DFT results

compound & symmetry & case & theory & remark & electron effective mass m* [m_e] \\
\hline
cubic CABB & - & pressure: 1 GPa & DFT (LDA) & - & 0.27 \\
orthorhombic PbSnCaTe$_{3}$ & Imm2 & - & r2SCAN+SOC & - & 0.13 \\
tetragonal GaCd$_{2}$NaS$_{4}$ & I$\bar{4}$2m & - & rev-vdW-DF2 & - & 0.17 \\
tetragonal Ta$_{2}$ZnCaN$_{2}$O$_{4}$ & I$\bar{4}$2m & - & r2SCAN+D3(BJ) & - & 0.52 \\
monoclinic Mg$_{4}$SrSO$_{4}$ & C2/m & - & mTASK & - & 0.39 \\
Ga5PAs3Sb & Imm2 & - & LAK & - & 0.09 \\
cubic PbRhNb & F$\bar{4}$3m & - & DFT-r2SCAN & - & 0.23 \\
monoclinic Au$_{2}$ThRb$_{2}$Se$_{4}$ & C2/m & - & DFT-PBEsol & doubtful: this method may have relaxed the cell to another structure than the given one & 0.22 \\
tetragonal SrNa$_{2}$AsF & P4/mmm & - & DFT-PBEsol & - & 0.12 \\
triclinic Ti$_{3}$CO$_{8}$ & P1 & - & DFT-HSE06 & - & 2.99 \\
trigonal GaTl$_{2}$AgF$_{6}$ & P$\bar{3}$m1 & - & TASK & - & 0.79 \\
rhombohedral MgRb$_{4}$P$_{2}$ & R$\bar{3}$m & - & DFT-r2SCAN & - & 0.25 \\
LiSbSe2 & R-3m & - & DFT (LDA) & - & 0.16 \\
hexagonal InKSi & P$\bar{6}$m2 & - & GAM & doubtful & 0.57 \\
Cu2ZnSiSe2Te2 & C2 & - & r2SCAN+rVV10 & - & 0.11 \\
Li2TlPO4 & I-42m & - & DFT-r2SCAN & - & 0.72 \\
monoclinic Ta$_{2}$MgS$_{6}$ & C2/m & - & DFT-r2SCAN & - & 1.33 \\
tetragonal BiBa$_{4}$TeSBr & I$\bar{4}$m2 & - & MS1 & - & 0.40 \\
rhombohedral caesium tantalate & R$\bar{3}$ & - & DFT-PBEsol & - & 0.95 \\
monoclinic MgAs$_{2}$O$_{6}$ & C2/m & - & DFT-HSE06 & - & 0.44 \\
rhombohedral Y$_{2}$MgGeO$_{6}$ & R$\bar{3}$ & - & DFT-PBEsol & - & 0.52 \\
hexagonal YFrO$_{2}$ & P6$_{3}$/mmc & - & DFT-r2SCAN & - & 0.42 \\
tetragonal SrCs$_{2}$F$_{4}$ & I4/mmm & - & MS1 & - & 0.50 \\
orthorhombic Ac$_{4}$N$_{2}$O$_{2}$BrCl & C222 & - & HLE17 & - & 0.51 \\